DFT results

Compound	Case	Method	Remark	Zn 1s XPS binding energy shift (initial-state approximation) referenced to the mean of all Zn sites in the defect-free film [eV]	Initial-state ΔBE(Zn 1s) vs. the same atom without the defect [eV]
amorphous InGaZnO4 of low density (5.24 g/cm³)	Zn atom (bonded to 4 O; 2.85 Å from the defect) at interstitial H (charge +1; as a hydroxyl; nearest metals Ga at 2.4 Å, Ga at 2.5 Å, Zn at 2.9 Å, Zn at 3.1 Å and Ga at 3.2 Å)	DFT (r2SCAN)	not checked against measurements; a learned potential made the glass; without the cell's charged background, about 0.2 eV higher per unit of positive charge; with the core hole its sign may differ	-0.09	-0.01